First-principles data

Crystal & Symmetry & Theory & Result & measured \\
\hline
tellurantimony (antimony tritelluride) & - & r2SCAN+rVV10 & density 6.33 g/cm³; energy above competing phases -36 meV/atom; cohesive energy 2.75 eV/atom & density = 6.5 g/cm³ (rhombohedral), cohesive energy = 2.53 eV per atom (heats of formation) \\
Ag2MoO4 & Fd-3m & r²SCAN & density 6.21 g/cm³; energy above competing phases -25 meV/atom; cohesive energy 4.56 eV/atom & density = 6.18 g/cm³ (cubic, 298 K) \\
ZrCu5 & F-43m & r²SCAN & density 8.52 g/cm³; energy above competing phases 1 meV/atom; states at Fermi level 0.63 per eV per atom & - \\
orthorhombic Sn$_3$NiLa & Cmmm, No. 65 & r2SCAN+rVV10 & density 7.66 g/cm³; energy above competing phases -23 meV/atom; cohesive energy 4.49 eV/atom; states at Fermi level 0.30 per eV per atom & - \\
Fe5(PO4)4 & P-1 & r2SCAN+U & density 3.81 g/cm³; energy above competing phases 44 meV/atom & - \\
monoclinic Nb$_3$Bi$_4$LiO$_{14}$ & C2/c, No. 15 & r²SCAN & density 7.44 g/cm³; energy above competing phases -8 meV/atom; cohesive energy 5.37 eV/atom & - \\
Mg2Cd2TeSe3 & C2 & r2SCAN+rVV10 & density 4.61 g/cm³; energy above competing phases 49 meV/atom; cohesive energy 3.11 eV/atom & - \\
cubic Ag$_3$Pt & Pm$\bar{3}$m, No. 221 & r²SCAN & density 12.94 g/cm³; energy above competing phases 27 meV/atom; cohesive energy 3.58 eV/atom; states at Fermi level 0.30 per eV per atom & - \\
tetragonal BeCu$_3$ & P4/mmm, No. 123 & r²SCAN & density 7.92 g/cm³; energy above competing phases 11 meV/atom; cohesive energy 3.91 eV/atom; states at Fermi level 0.27 per eV per atom & - \\
tetragonal TiHfPb$_2$O$_6$ & I4mm, No. 107 & r²SCAN & density 9.15 g/cm³; energy above competing phases 26 meV/atom; cohesive energy 6.01 eV/atom & - \\
orthorhombic AlMnY & Imma, No. 74 & r²SCAN & density 4.69 g/cm³; energy above competing phases -14 meV/atom; cohesive energy 4.03 eV/atom; states at Fermi level 0.79 per eV per atom & - \\
o-YMO & - & r²SCAN & density 5.65 g/cm³; energy above competing phases -24 meV/atom; cohesive energy 6.20 eV/atom & YMnO3 (hexagonal, P63cm): density = 5.14 g/cm³ (single crystal) \\
trigonal Ca$_5$O$_6$H$_2$ & P$\bar{3}$m1, No. 164 & r2SCAN+rVV10 & density 3.04 g/cm³; energy above competing phases 18 meV/atom; cohesive energy 5.32 eV/atom & - \\
zircon-type CrErO$_4$ & - & r²SCAN & density 6.12 g/cm³; energy above competing phases -18 meV/atom & - \\
monoclinic Cr$_2$Nb$_2$C$_3$ & C2/m, No. 12 & GGA-PBEsol & density 7.21 g/cm³; states at Fermi level 0.53 per eV per atom & - \\
GeSiO4 & I-4 & r²SCAN & density 2.97 g/cm³; energy above competing phases 52 meV/atom & - \\